DFT results

With rVV10, we obtain for Zr3S2Se4 in P3m1, #156 (remark: without LO-TO splitting) an ω_max(Γ) of 304 cm⁻¹.
Calculations on cubic Cs2NaAlF6 in Fm-3m (-2% biaxial strain in the (001) plane) with DFT-PBEsol (remark: without LO-TO splitting) yield an ω_max(Γ) of 529 cm⁻¹.